First-principles data

Calculations on a strontium-for-potassium substitution (SrK) (site 2 of 2) in CsK2InCl6 in R3, #146 (1 in 6) with r2SCAN+D3(BJ) yield a total spin moment per cell of 1 μ_B and a largest single-site spin moment (m_max) of 0.358 μ_B.
Calculations on the (010) surface of HfZrCu3 in Cmcm (12.6 Å film) with PET-MAD-S 1.6 (machine-learned potential) yield a surface energy per unit area of 1.97 J/m^2.
Calculations on an arsenic-for-carbon substitution (AsC) (site 4 of 7) in GeSi7C7Sn in R3m, #160 (3.57% As) with r2SCAN yield an average DOS within approximately ±0.4 eV of the Fermi level of 0.093 states/eV per atom.
With HSE06, we obtain for the Cs2PtF6(11-20) surface in P-3m1, #164 (6.2 Å film) an ionisation energy of 7.22 eV.
Calculations on a neutral missing germanium atom (VGe) (next to 5 Mo and 5 W) in W5Mo5Ge6 in P1, #1 (32-atom cell) with PBEsol yield an average DOS within approximately ±0.4 eV of the Fermi level of 0.597 states/eV per atom.
With vdW-DF-cx, we obtain for Sn substituting for Pb in BaCaPb in Pnma (1 in 8) (remark: doubtful: it includes the strain energy of another functional's geometry) a substitution energy of -0.31 eV.
Calculations on Y3Pd3ZnCd2 in Amm2, #38 with r2SCAN yield an average volume per atom of 20.9 Å³/atom.
With PBEsol, we obtain for a neutral arsenic antisite on the calcium site (AsCa) in Ca2Pd3AgAs4 in P-4m2, #115 (40-atom cell, from the pure elements) a formation energy E_f of 3.68 eV.
With r2SCAN+D3(BJ)-ATM, we obtain for the AgCu3(11-20) surface in R-3m, #166 (4.0 Å film) a work function φ of 4.29 eV.
With HSE06, we obtain for a zirconium-for-vanadium substitution (Zr_V) in Ca3V2O8 in C2/m, #12 (1 in 8) (remark: doubtful: the cell isn't fully relaxed) a substitution energy of 1.88 eV.
Calculations on the Sn2Ge3S2Se3(010) surface in Cm, #8 (5.9 Å film) with WC yield an ionisation energy of 4.53 eV.
With r2SCAN+D3(BJ), we obtain for an indium-for-selenium substitution (InSe) (site 1 of 2) in SeS2 in P1, #1 (1 in 12) (remark: doubtful) a total spin moment per cell of 0.998 μ_B.
Calculations on the Ag4CuS2(0001) surface in R-3m, #166 (21.3 Å film) with r2SCAN yield an average DOS within approximately ±0.2 eV of the Fermi level of 0.395 states/eV per atom.
Calculations on BaRuPF in P4/nmm, #129 with r2SCAN yield a lattice parameter a of 4.090 Å, a lattice constant c of 9.329 Å, a calculated density of 6.137 g/cc, a mean NN distance of 2.471 Å and an average distance between P and its 4 nearest neighbours of 2.333 Å.
Calculations on aluminum on a lattice site (AlC) (site 1 of 2) in 2H graphite (C) (1 in 48) with MS0 (remark: doubtful: the moment doesn't fit the electron count, so bands are partly filled on this k-mesh) yield a total spin moment per cell of 0.693 μ_B and a largest single-site spin moment (m_max) of 0.065 μ_B.
Calculations on Fe5NiAl6 in Cmmm, #65 with PET-OMat-S (machine-learned potential) yield a bulk modulus B of 166 GPa.